Simulation summary

[r²SCAN] KSn₄P₃O₁₂ (space group R3c), at 300 K: lattice contribution to the thermal conductivity = 0.99 W/m·K, κL (isotopically pure) = 0.99 W/m·K, polycrystalline lattice thermal conductivity (100 nm grain size) = 0.83 W/m·K, lattice thermal diffusivity (D_lat) = 0.58 mm²/s, mode-heat-capacity-weighted average anharmonic linewidth as a percentage of frequency = 3.1
[r²SCAN+rVV10] C₄H₄Li₂O₆ (space group C222₁), at 300 K: lattice contribution to the thermal conductivity = 3.5 W/m·K, κL (isotopically pure) = 3.5 W/m·K, polycrystalline lattice thermal conductivity (100 nm grain size) = 2.8 W/m·K, lattice thermal diffusivity (D_lat) = 1.7 mm²/s, mode-heat-capacity-weighted average anharmonic linewidth as a percentage of frequency = 2.1
[r²SCAN+U] Cr₄Mn₃LaO₁₂ (space group Im-3), at 600 K: lattice contribution to the thermal conductivity = 8.0 W/m·K, κL (isotopically pure) = 8.0 W/m·K, polycrystalline lattice thermal conductivity (100 nm grain size) = 4.9 W/m·K, lattice thermal diffusivity (D_lat) = 2.1 mm²/s, isochoric heat capacity per unit volume = 3.75 MJ/(m³ K), mode-heat-capacity-weighted average anharmonic linewidth as a percentage of frequency = 2.2
[r²SCAN+U] A-site-ordered perovskite Mn₄Cu₃CaO₁₂, at 300 K: lattice contribution to the thermal conductivity = 17 W/m·K, polycrystalline lattice thermal conductivity (100 nm grain size) = 9.3 W/m·K, lattice thermal diffusivity (D_lat) = 5.1 mm²/s, coherence contribution to lattice thermal conductivity in percent = 4
[r²SCAN] GaAsO4 (space group C2221), at 600 K: phononic part of the thermal conductivity for heat flow along the crystallographic a axis = 2.6 W/m·K, lattice thermal conductivity along the b axis = 2.7 W/m·K, lattice part of the thermal conductivity along c = 4.5 W/m·K
[r²SCAN] PdNa₂C₂ (space group P-3m1), at 300 K: lattice contribution to the thermal conductivity = 6.6 W/m·K, κL (isotopically pure) = 6.6 W/m·K, polycrystalline lattice thermal conductivity (100 nm grain size) = 5.2 W/m·K, lattice thermal diffusivity (D_lat) = 3.4 mm²/s, mode-heat-capacity-weighted average anharmonic linewidth as a percentage of frequency = 3.2
[r²SCAN] Mg3Si9B36C (space group R3m), at 300 K: lattice contribution to the thermal conductivity = 2.3 W/m·K, κL (isotopically pure) = 2.5 W/m·K, polycrystalline lattice thermal conductivity (100 nm grain size) = 2.2 W/m·K, lattice thermal diffusivity (D_lat) = 1.0 mm²/s, mode-heat-capacity-weighted average anharmonic linewidth as a percentage of frequency = 4.2
[r²SCAN] Cu₃GeO₁₀P₂ (space group P2₁/m), at 600 K: phononic part of the thermal conductivity for heat flow along the crystallographic a axis = 1.7 W/m·K, lattice thermal conductivity along the b axis = 1.7 W/m·K, lattice part of the thermal conductivity along c = 1.3 W/m·K
[r²SCAN] LaSO₄Cl (space group P2₁/c), at 300 K: phononic part of the thermal conductivity for heat flow along the crystallographic a axis = 1.1 W/m·K, lattice thermal conductivity along the b axis = 1.0 W/m·K, lattice part of the thermal conductivity along c = 0.91 W/m·K
[r²SCAN] YBO₂Se (space group Cmc2₁), at 300 K: lattice contribution to the thermal conductivity = 5.1 W/m·K, κL (isotopically pure) = 5.2 W/m·K, polycrystalline lattice thermal conductivity (100 nm grain size) = 4.0 W/m·K, lattice thermal diffusivity (D_lat) = 3.4 mm²/s, mode-heat-capacity-weighted average anharmonic linewidth as a percentage of frequency = 1.9
[r²SCAN] Gd₂ZnS₂O₁₄Te₂ (space group P-1), at 300 K: lattice contribution to the thermal conductivity = 2.0 W/m·K, κL (isotopically pure) = 2.0 W/m·K, polycrystalline lattice thermal conductivity (100 nm grain size) = 1.6 W/m·K, lattice thermal diffusivity (D_lat) = 0.95 mm²/s, mode-heat-capacity-weighted average anharmonic linewidth as a percentage of frequency = 2.5
[r²SCAN] MoCaN₃ (space group C2/m), at 600 K: lattice contribution to the thermal conductivity = 3.4 W/m·K, κL (isotopically pure) = 3.5 W/m·K, polycrystalline lattice thermal conductivity (100 nm grain size) = 2.9 W/m·K, lattice thermal diffusivity (D_lat) = 1.3 mm²/s, mode-heat-capacity-weighted average anharmonic linewidth as a percentage of frequency = 4.8
[r²SCAN] RhCuF₆ (space group R-3), at 300 K: lattice contribution to the thermal conductivity = 11 W/m·K, κL (isotopically pure) = 11 W/m·K, polycrystalline lattice thermal conductivity (100 nm grain size) = 7.7 W/m·K, lattice thermal diffusivity (D_lat) = 3.6 mm²/s, isochoric heat capacity per unit volume = 2.97 MJ/(m³ K), mode-heat-capacity-weighted average anharmonic linewidth as a percentage of frequency = 2.4
[r²SCAN] Ca₆CoC₂N₇ (space group P2₁2₁2), at 300 K: phononic part of the thermal conductivity for heat flow along the crystallographic a axis = 2.9 W/m·K, lattice thermal conductivity along the b axis = 1.8 W/m·K, lattice part of the thermal conductivity along c = 5.2 W/m·K
[r²SCAN] CdSO₄ (space group Cmcm), at 300 K: phononic part of the thermal conductivity for heat flow along the crystallographic a axis = 3.7 W/m·K, lattice thermal conductivity along the b axis = 1.6 W/m·K, lattice part of the thermal conductivity along c = 2.6 W/m·K
[r²SCAN+U+rVV10] MnS₂O₈ (space group C2/m), at 300 K: phononic part of the thermal conductivity for heat flow along the crystallographic a axis = 1.5 W/m·K, lattice thermal conductivity along the b axis = 0.75 W/m·K, lattice part of the thermal conductivity along c = 14 W/m·K
[r²SCAN] FeMg₂BaH₈ (space group P-3m1), at 300 K: lattice part of the thermal conductivity along c = 4.2 W/m·K
[r²SCAN] K2PdC2 (space group P-3m1), at 300 K: lattice contribution to the thermal conductivity = 7.5 W/m·K, κL (isotopically pure) = 7.6 W/m·K, polycrystalline lattice thermal conductivity (100 nm grain size) = 6.0 W/m·K, lattice thermal diffusivity (D_lat) = 5.1 mm²/s, mode-heat-capacity-weighted average anharmonic linewidth as a percentage of frequency = 2.6
[r²SCAN+U] V2(SO4)3 (space group C2/c), at 300 K: lattice contribution to the thermal conductivity = 2.3 W/m·K, κL (isotopically pure) = 2.3 W/m·K, polycrystalline lattice thermal conductivity (100 nm grain size) = 1.9 W/m·K, lattice thermal diffusivity (D_lat) = 1.0 mm²/s, mode-heat-capacity-weighted average anharmonic linewidth as a percentage of frequency = 2.4
[r²SCAN] Ta₃SbP₆O₂₄ (space group R3), at 300 K: phononic part of the thermal conductivity for heat flow along the crystallographic a axis = 1.0 W/m·K, lattice thermal conductivity along the b axis = 1.0 W/m·K, lattice part of the thermal conductivity along c = 1.1 W/m·K
[r²SCAN] BaSiO3 (space group P212121), at 300 K: lattice contribution to the thermal conductivity = 1.5 W/m·K, κL (isotopically pure) = 1.6 W/m·K, lattice thermal diffusivity (D_lat) = 0.84 mm²/s, mode-heat-capacity-weighted average anharmonic linewidth as a percentage of frequency = 5.6
[r²SCAN] Ga2TiO5 (space group C2/c), at 300 K: phononic part of the thermal conductivity for heat flow along the crystallographic a axis = 2.5 W/m·K, lattice thermal conductivity along the b axis = 2.6 W/m·K, lattice part of the thermal conductivity along c = 3.0 W/m·K
[r²SCAN] MgCN₂ (space group R-3m), at 300 K: lattice contribution to the thermal conductivity = 30 W/m·K, κL (isotopically pure) = 31 W/m·K, polycrystalline lattice thermal conductivity (100 nm grain size) = 22 W/m·K, lattice thermal diffusivity (D_lat) = 12 mm²/s, mode-heat-capacity-weighted average anharmonic linewidth as a percentage of frequency = 1.1
[r²SCAN] Mn₂OsC₆N₆ (space group P-31m), at 300 K: lattice contribution to the thermal conductivity = 3.5 W/m·K, κL (isotopically pure) = 3.5 W/m·K, polycrystalline lattice thermal conductivity (100 nm grain size) = 2.4 W/m·K, lattice thermal diffusivity (D_lat) = 1.7 mm²/s, mode-heat-capacity-weighted average anharmonic linewidth as a percentage of frequency = 3.4
[r²SCAN] Mn₄P₆N₁₂S (space group I-43m), at 300 K: lattice contribution to the thermal conductivity = 26 W/m·K, polycrystalline lattice thermal conductivity (100 nm grain size) = 7.9 W/m·K, lattice thermal diffusivity (D_lat) = 13 mm²/s
[r²SCAN] Mg(OH)F (space group Pnma), at 300 K: lattice contribution to the thermal conductivity = 12 W/m·K, κL (isotopically pure) = 12 W/m·K, polycrystalline lattice thermal conductivity (100 nm grain size) = 9.5 W/m·K, lattice thermal diffusivity (D_lat) = 4.0 mm²/s, mode-heat-capacity-weighted average anharmonic linewidth as a percentage of frequency = 1.5
[r²SCAN+rVV10] PdS₂O₈ (space group C2/m), at 300 K: lattice contribution to the thermal conductivity = 6.3 W/m·K, κL (isotopically pure) = 6.3 W/m·K, polycrystalline lattice thermal conductivity (100 nm grain size) = 5.0 W/m·K, lattice thermal diffusivity (D_lat) = 3.1 mm²/s, mode-heat-capacity-weighted average anharmonic linewidth as a percentage of frequency = 1.3
[r²SCAN] Cs₂Al₂O₉As₂ (space group P-1), at 300 K: lattice contribution to the thermal conductivity = 1.4 W/m·K, κL (isotopically pure) = 1.4 W/m·K, lattice thermal diffusivity (D_lat) = 0.82 mm²/s, mode-heat-capacity-weighted average anharmonic linewidth as a percentage of frequency = 3.3
[r²SCAN+rVV10] Cu(HSeO3)2 (space group P21/c), at 300 K: lattice contribution to the thermal conductivity = 2.4 W/m·K, κL (isotopically pure) = 2.4 W/m·K, lattice thermal diffusivity (D_lat) = 1.1 mm²/s, mode-heat-capacity-weighted average anharmonic linewidth as a percentage of frequency = 2.6
[r²SCAN] MgPt₃S₆O₂₄ (space group R3), at 300 K: lattice contribution to the thermal conductivity = 1.3 W/m·K, κL (isotopically pure) = 1.3 W/m·K, polycrystalline lattice thermal conductivity (100 nm grain size) = 1.0 W/m·K, lattice thermal diffusivity (D_lat) = 0.62 mm²/s, mode-heat-capacity-weighted average anharmonic linewidth as a percentage of frequency = 2.5
[r²SCAN] CuSrSi₄O₁₀ (space group P4/ncc), at 300 K: phononic part of the thermal conductivity for heat flow along the crystallographic a axis = 2.2 W/m·K, lattice thermal conductivity along the b axis = 2.2 W/m·K, lattice part of the thermal conductivity along c = 1.1 W/m·K
[r²SCAN] SrPO₃F (space group P2₁/c), at 600 K: lattice contribution to the thermal conductivity = 1.3 W/m·K, κL (isotopically pure) = 1.3 W/m·K, lattice thermal diffusivity (D_lat) = 0.49 mm²/s, mode-heat-capacity-weighted average anharmonic linewidth as a percentage of frequency = 4.3